| crystal | symmetry | system | theory | remark | result |
|---|---|---|---|---|---|
| HfO₂(1̄11) (monoclinic, clean surface) | - | ordered monolayer of the thiol C12H26S (R-SH → RS* + H*, R = dodecyl, H* on a surface anion), 1-molecule cell, 2.29 molecules/nm² | rev-vdW-DF2 | this kind of calculation missed its lab check | monolayer height, measured from the uncoated surface's highest atom to the molecules' highest atom with H omitted 7.4 Å |
| the 180° domain wall on (10-10) in wurtzite Al0.704Sc0.296N | - | the zigzag inversion boundary IDB*, one random arrangement of 216 sites | HSE06 on r²SCAN+rVV10 geometries | not checked against measurements | domain wall formation energy (DWE) 158 mJ/m²; mean domain-wall motion barrier (rigid planar wall, one step) 368 mJ/m² |
| Nb at the Σ9 (114)[1-10] symmetric tilt grain boundary in bcc Mo | - | one solute atom per 0.84 nm² | r2SCAN | not checked against measurements | FS segregation energy with the solute in its most stable site on either fracture surface, substitutional site in bulk Mo as zero (negative = bound) -0.15 eV |
| SiFCH3 adsorbed on Ni/Si-terminated NiSi(010) (axes b < a < c) | - | - | optB88-vdW//rev-vdW-DF2 | the same calculation in rev-vdW-DF2 missed its lab check | energy of formation from CH₄(g), SiH₄(g), HF(g) and H₂(g) -1.97 eV |
| a-InGaZnO₄ | - | O atom (neighbours Ga at 1.93 Å (which has 5 O), In at 2.22 Å (5 O), In at 2.27 Å (4 O), In at 2.34 Å (6 O); 2.65 Å from the defect) at an O vacancy (charge +1; the missing O was bonded to 1 In and 3 Zn; nearest metals Zn at 2.0 Å, In at 2.1 Å, Zn at 2.2 Å, Zn at 2.5 Å and Zn at 3.4 Å) | HSE06 on r²SCAN geometries | a learned potential made the glass; it may ionize in a larger cell; this form is never the stable one in HSE06 | s-orbital spin population in the atom's PAW sphere 0.011 electrons; p-orbital spin population in the atom's PAW sphere 0.048 electrons |
| amorphous Si₃N₄ with surface densities of 4.3 NH₂ and 4.3 NH per nm² | - | reaction Mo(CO)6 → MoC6O6(NH2)* (in which the surface's Si-N bond parts, with what it took from the surface in brackets) at a full inhibitor layer of butyltrihydroxysilane (bound by Si(nBu)(OH)3 + NH2* → SiC4H11O3* + NH3; 3.4 per nm²), less one molecule per cell,, at a gas pressure of 10 Pa, in a 1.16 nm² simulation cell | transition-state theory on HSE06-D3(BJ)//r²SCAN+rVV10 | not checked against measurements; its edge-sharing tetrahedra may be unusually reactive; one patch of a glass that a learned potential made; the reference layer relaxed to a lower form; the slab has a lower form; with estimated vibrations | lg(k/s⁻¹) for the reaction starting from the adsorbed state, 250 °C -9.0 |
| reaction Ni(tmeda)Cl2(g) + 8 SiH2Cl2(g) → NiSi2(s) + tmeda(g) + 6 SiHCl3(g) + 5 H2(g) | - | tmeda: tetramethylethylenediamine | r²SCAN+rVV10//rev-vdW-DF2 | this method missed its lab check, putting depositions too far uphill | ZPE-uncorrected reaction energy (electronic energies only) -1.93 eV; Gibbs free energy of reaction at 200 °C and 1 bar partial pressure of each gas -3.59 eV; Gibbs free energy of reaction at 300 °C and 1 bar partial pressure of each gas -3.87 eV; Gibbs free energy of reaction at 400 °C and 1 bar partial pressure of each gas -4.16 eV |
| reaction Co(Me-amd)2(g) + 4 SiH3Cl(g) → CoSi2(s) + HMe-amd(g) + CH3NCNCH3(g) + 2 SiCl2(g) + 1/2 C2H4(g) + 6 H2(g) | - | HMe-amd: N,N'-dimethylacetamidine, Me-amd: N,N'-dimethylacetamidinate | ωB97M-V with measured sublimation enthalpies and rev-vdW-DF2's formation energy of the solid | this method missed its lab check | reaction enthalpy ΔH at T = 298 K 1.55 eV |
| amorphous In-Zn mixed oxide with a molar In-to-Zn ratio of 1:3 | - | O atom (bonded to 4 Zn; 3.55 Å from the defect) at an O vacancy holding one H (charge +1; as H on metal; the missing O was bonded to 1 In and 3 Zn; nearest metals Zn at 1.9 Å, Zn at 2.0 Å, In at 2.3 Å, Zn at 2.4 Å and Zn at 3.1 Å) | r2SCAN | such values missed their lab check; a learned potential made the glass | ¹⁷O NMR quadrupolar coupling parameter C_Q 0.95 MHz; electric field gradient asymmetry parameter 0.50 |
| substrate-free ZrO₂ film with a thickness of 6 cation layers, cut parallel to the (001) plane of the polar Pca21 crystal | - | polarization axis c, -3% applied biaxial strain, adsorbate-free, faces identified by their as-cleaved polarity | LDA on r²SCAN+rVV10 geometries | not checked against measurements | parent-crystal energy at the film's strain, referenced to the bulk monoclinic P21/c phase at zero strain 74.6 meV per cation |
| RuAl | Pm-3m | randomly placed interstitial N atoms, 2.8 per 100 lattice sites | PBEsol | - | rms displacement u_rms of atoms from their lattice sites 0.09 Å; largest principal strain against the perfect crystal at equal volume (in any cell, uncertain by up to 2 points) 0.9 %; average number of aluminum atoms coordinating an interstitial 2; average number of ruthenium atoms coordinating an interstitial 4 |
| gaseous ZrCl3 | - | name: zirconium trichloride | ωB97M-V//ωB97X-D3(BJ) | a ground state's spin is unsure | energy of the relaxed anion relative to the anion at the neutral geometry -0.09 eV |
| amorphous In-Ga mixed oxide with a molar In-to-Ga ratio of 1:1 | - | O atom (bonded to 2 In and 1 Ga at 1.83 to 2.13 Å), quenched structure 3, no defects | r2SCAN | such values missed their lab check; a learned potential made the glass | ¹⁷O NMR quadrupolar coupling parameter C_Q 5.40 MHz; electric field gradient asymmetry parameter 0.32 |
| clean Cu(111) | - | full inhibitor layer of thiophene (bound by thiophene → C4H3S* + ½ H2), A = 1.48 nm², θ = 4.7 molecules nm⁻² | optB88-vdW//r²SCAN+rVV10 | r2SCAN+rVV10 missed its lab check on layers' densities and losses; the full layer is unfavourable at 200 °C and 100 Pa | mean reaction energy per molecule -0.04 eV; reaction energy for reinstating the most weakly bound molecule in the layer 0.06 eV |
| an extra K atom in amorphous SiO2 with one OH group to six Si | - | Fermi level at mid-gap | PBEsol on r²SCAN geometries | not checked against measurements; the glass is a bond-switching model | equilibrium charge state 1 e |
| surface-fluorinated monoclinic ZrO₂(1̄11) (F coverage: 18.0 atoms/nm²) | - | top Zr atom (originally bonded to already come out onto the surface, 6.4 Å from its site, and has 6 F) carrying 2 CH3 (the surface has 2 F fewer), reconstructed surface, 1.33 nm² cell | r²SCAN+rVV10 | includes a rearrangement of the surface; the surface has many rebuilt forms, and lower ones may exist; the surface is metastable, as it has a lower form | q_Bader(Zr) 2.48 e; total Bader charge of the ligands -0.90 e; distance the Zr atom is displaced outwards -1.29 Å; shortest Zr–surface bond length 2.09 Å; N_b(Zr–surface), remaining 4 |
| TiN(001)–amorphous HfO₂–TiN(001) junction with O added at an areal density of 5.2 nm⁻² | - | added C atom (bonded to 1 N at 1.32 Å and 3 Ti at 1.99 to 2.34 Å; in the electrode's outer plane) at interstitial C (in the electrode's outer plane) in a stack | LAK ΔSCF on r²SCAN geometries | atoms' shifts narrowly missed their lab check; one small model of the interface; the stack has a lower, rebuilt form; includes a wider rearrangement of the stack; atoms move off their sites; the oxide's binding energies are probably too high | C 1s core-level binding energy referenced to E_F and calibrated against one experimental peak 283.15 eV |
| acid dissociation [VOF₂(HF)(H₂O)₂]⁺ ⇌ [VOF₃(H₂O)₂] + H⁺ in water | - | - | r²SCAN-D4/SMD//B3LYP-D4 with no outer waters and a literature proton hydration energy | the same calculation in ωB97M-V/SMD missed its lab check; the method's mean absolute error on like measurements is 4.0 log units | acid ionization constant (pK_a) at 25 °C -19.8 |
| EtSH adsorbed on fluorinated wurtzite ZnO(10-10), with 11.9 F per nm² | - | molecular adsorption, coverage 0.75 nm⁻² | ωB97M-V//r²SCAN+rVV10 | not checked against measurements; the surface is metastable, as it has a lower form; a bond of the surface opens | binding energy to the surface (negative if bound) -1.10 eV |
| α-AlF₃(011̄2) decorated with a single added AlF₃ unit | - | reaction AlCl3* → AlCl3(g) at the added Al atom (originally bonded to 5 F), A = 1.92 nm² per surface cell | HSE06-D3(BJ)//r²SCAN+rVV10 | not checked against measurements; a state may be metastable | desorption energy of the etching product 2.70 eV |
| ε-TaN(101̄1) surface reaction Ta(CH₃)₂(ad) + H(ad) → Ta(CH₃)(ad) + CH₄(ad) (N termination) | - | - | harmonic transition-state theory on optB88-vdW//rev-vdW-DF2 | the same calculation in rev-vdW-DF2 missed its lab check on barriers; the saddle is only one stage's, and another may be higher; DFT didn't follow the whole path | lg(k_f/s⁻¹) at 200 °C, site-normalised, unit coverages -6.0; lg(k_f/s⁻¹) at 300 °C, site-normalised, unit coverages -2.5; lg(k_f/s⁻¹) at 400 °C, site-normalised, unit coverages -0.1; log10 of the backward rate constant in site⁻¹ s⁻¹ at 300 °C and unit coverages 4.4 |
| α-In₂Se₃-like monolayer Ga₂Se₃ | - | ε_xx = ε_yy = +4%, geometry optimized from a polar structure, bottom metal CN = 4, top metal CN = 6 | LDA | not checked against measurements | lattice constant 3.885 Å; distance between the top and bottom atomic planes 6.11 Å; height of the middle anion above the metals' mean 0.397 Å; perpendicular 2D polarization P_⊥ (positive from bottom to top) -9.820 pC/m; electrostatic potential jump across the slab, top minus bottom vacuum -1.109 V; mean in-plane 2D stress (positive if tensile) 4.41 N/m |
| aqueous conversion of [Pb(H2PO4)(H2O)4]⁺ (roughly square pyramidal, singlet, ligand bound by 1 phosphoryl O, protonated at phosphoryl O ×2) to [Pb(H2PO4)(H2O)5]⁺ (pentagonal pyramidal, singlet, ligand bound by 1 phosphoryl O, protonated at phosphoryl O ×2) | - | balanced by liquid water; ligand, in any protonation state: phosphate | ωB97M-V/SMD//B3LYP-D4 with no outer waters | not checked against measurements | change in standard Gibbs free energy at 25 °C 6.2 kJ/mol |
| the hcp Ru(0001) / 7 atomic planes of N-terminated rock-salt TiN(111) / bcc Mo(110) junction | - | listed from the bottom up, matched at 15:12:14 surface cells, strained by up to 3.8%, each crystal's close-packed rows turned from the last one's by 19° then 0° | LAK + Landauer transport | the same calculation in r2SCAN missed its lab check on sharp joins of pure metals; an idealized interface | ASR (area-specific resistance) 2.81 fΩ m²; average electron reflection coefficient, incident from the bottom Ru 83.3 %; average probability that an electron coming from the upper Mo is reflected 75.5 %; areal Landauer conductance 0.2826 ×10¹⁵ S/m² |
| WO₃(001) (monoclinic, clean surface) | - | ordered monolayer of the amine C8H19N (R-NH2 → RNH2*, R = octyl), 1-molecule cell, 1.84 molecules/nm² | r²SCAN+rVV10 on rev-vdW-DF2 geometries | this kind of calculation missed its lab check; such changes were mostly too negative | ΔWF upon coating (vacuum-level offset, band bending not included) -1.28 eV |
| aqueous reaction H3PO4 + Si(OH)3(OSi(OH)2(NHSiH3)) → SiH3(NH2) + Si(OH)2(OSi(OH)3)(OP(O)(OH)2) | - | solutes in molecular (undissociated) form, 1 M in pure water, implicit solvation only | r²SCAN-D4/SMD//B3LYP-D4 | checked against only a few measurements | free-energy change ΔG from reactants to products at 25 °C -43.3 kJ/mol |
| clean Ru(0001) | - | HfCl4 adsorbed on a full inhibitor layer of 1,2,4-triazole (bound by triazole → C2H3N3*; 3.8 per nm²), at a gas pressure of 10 Pa, in a 1.57 nm² simulation cell | transition-state theory on rev-vdW-DF2//r²SCAN+rVV10 | not checked against measurements; with estimated vibrations | log10 of the equilibrium fractional coverage of the molecular (non-dissociated) precursor state at 250 °C, ignoring its reactions 0.0 |
| bixbyite In2O3 | Ia-3 | interstitial F, charge 0, spin 1/2, about C1 symmetry, nucleus: In with 6 O at 2.11 to 2.24 Å, 4.64 Å from the atom with the most spin | r²SCAN on HSE06 geometries | - | quadrupolar coupling constant C_Q of ¹¹⁵In 107 MHz; spin density integrated over the atom's Voronoi cell 0.001 electrons |
| As–Rb pair (neutral atoms, isolated) | - | lowest electronic state found, relative to the separated-atom limit | scalar-relativistic r²SCAN | not checked against measurements | E_int at R = 2.2 Å 1.522 eV; E_int at R = 2.4 Å 0.180 eV; E_int at R = 2.6 Å -0.582 eV; E_int at R = 2.8 Å -0.932 eV |
| TiCl₄ on clean IrO₂(110) | - | molecular adsorption, coverage 0.83 nm⁻² | vdW-DF2 | the same calculation in r2SCAN+rVV10 missed its lab check; partly dissociated, with a bond stretched by over 18%; the thin slab distorts; at best metastable, as a reacted form is lower in r2SCAN+rVV10 | binding energy to the surface (negative if bound) -1.12 eV |
| cubic Al1 Rh1 | Pm3̄m, no. 221 | pure shear stress on the (112) plane in the [1̄1̄1] direction | r2SCAN | - | true stress in shear at 21% strain 11.4 GPa; true stress in shear at 24.5% strain 12.5 GPa; true stress in shear at 28% strain 13.4 GPa; true stress in shear at 31.5% strain 13.8 GPa; true stress in shear at 35% strain 13.6 GPa; true stress in shear at 38.5% strain 13.4 GPa |
| hexagonal AlN (layered, sheets fixed flat) with an average La cation-site occupancy of 8.33% and the dopants limited to every second layer perpendicular to c | - | no applied stress or strain, modeled with an Al₄₄La₄N₄₈ cell | HSE06 on r²SCAN+rVV10 geometries | not checked against measurements | ΔE relative to wurtzite 318.2 meV per formula unit |